{"compound": "a free-standing (100) film of 6 cation layers cut from polar orthorhombic (Pca21) HfO2", "system": "polar axis c, with 3 H2O taken up on each face per 25 Å² cell", "method": "r2SCAN+rVV10", "remark": "not checked against measurements; some molecules are loosely bound and turn easily; sensitive to the arrangement of H", "mean Bader charge of H2O bound to no cations (at the face with the lower vacuum level) [e]": -0.02}
{"compound": "free-standing (001) slab of monoclinic (P21/c) Hf0.5Zr0.5O2 with 6 cation layers", "system": "Hf and Zr on alternating planes, each surface covered with 3 H2O per 27 Å² cell", "method": "r2SCAN+rVV10", "remark": "not checked against measurements; some molecules are loosely bound and turn easily; sensitive to the arrangement of H", "mean Bader charge of H2O bound to no cations (at the face with the lower vacuum level) [e]": -0.01, "average bond length of 1-fold cation-coordinated H2O at the termination with the lower vacuum level [angstrom]": 2.36, "average Bader charge q(H2O) at sites with 1 nearest-neighbour cation on the face of lower vacuum level [e]": 0.02}